Computed values

Task: estimate the DFT-LDA result for Ga4AlAs5 [Cm] (remark: doubtful: it includes the strain energy of another functional's geometry).
Answer: formation energy -0.34 eV/atom

Q: What does DFT (PBEsol) give for hexagonal In2Ca [No. 194] (at a (0001) biaxial strain of -2.4%)?
A: The density of states within about 0.4 eV of the Fermi level is 0.171 states/eV per atom.

Q: What does DFT (PBE) give for the (10-10) surface of trigonal TiWN2 [No. 164] (9.9 Å thick)?
A: The surface energy is 1.15 J/m2.

Task: estimate the BLYP result for neutral O_i in tetragonal Ga2CuAgSe4 [No. 82] (supercell size: 32 atoms, reference: pure elements) (remark: doubtful: it includes the strain energy of another functional's geometry).
Answer: formation energy 0.40 eV

Task: estimate the HSE06+D3(BJ) result for cubic BiNa3Se4 [No. 217].
Answer: computed widest gap near the Fermi level 1.844 eV and computed gap between filled and empty levels 0.860 eV

Task: estimate the DFT (PBE) result for monoclinic BiSb3Se6 [No. 8].
Answer: computed band gap 0.00 eV

Q: What does WC give for the (0 1 0) surface of orthorhombic ZrHf2CN2 [No. 44] (9.2 Å thick) (remark: doubtful: it includes the strain energy of another functional's geometry)?
A: The surface energy is 1.82 J/m2.

Q: What does PET-OMAD-S (machine-learned potential) give for hexagonal Hf2S [No. 194]?
A: The volume is 18.9 Å³/atom.

Task: estimate the DFT (r2SCAN) result for the (10-10) surface of wurtzite GaN [No. 186] (13.9 Å thick) (remark: doubtful: it includes the strain energy of another functional's geometry).
Answer: surface energy 1.94 J/m2

Q: What does DFT (r2SCAN) give for a neutral O vacancy (4-fold site) in YNbO4 [P2/c] (24-atom cell)?
A: The computed widest gap near the Fermi level is 2.415 eV and the computed gap between filled and empty levels is 1.150 eV.
Measurements on undoped YNbO4 (C2/c) find an optical gap of 4.1 eV (absorbance spectrum).

Task: estimate the DFT (PBEsol) result for MnNiTe2 [R-3m].
Answer: formation energy 0.00 eV/atom

Task: estimate the DFT (PBEsol) result for the (1 1 0) surface of orthorhombic Al4CuPt [No. 67] (8.9 Å thick).
Answer: density of states within about 0.2 eV of the Fermi level 0.404 states/eV per atom

Task: estimate the DFT (PBEsol) result for the (110) surface of HfZrN2 [P4/mmm] (4.5 Å film).
Answer: density of states within about 0.2 eV of the Fermi level 0.462 states/eV per atom

Q: What does DFT-LDA give for the (11-20) surface of rhombohedral ZrMg [No. 166] (9.1 Å thick) (remark: doubtful: it includes the strain energy of another functional's geometry)?
A: The surface energy is 1.48 J/m2.

Task: estimate the DFT (PBE) result for Mg5HgSTeSe4 [Cm] (remark: doubtful: it includes the strain energy of another functional's geometry).
Answer: formation energy -1.03 eV/atom

Q: What does DFT (PBEsol) give for tetragonal FeMn3La4Si4 [No. 121]?
A: The density of states within about 0.4 eV of the Fermi level is 0.968 states/eV per atom, the spin polarisation near the Fermi level is -40.45 %, the largest spin moment on one atom is 1.640 μB and the energy of mixing from LaFeSi and LaMnSi in the P4/nmm structure is 7.412 meV/atom.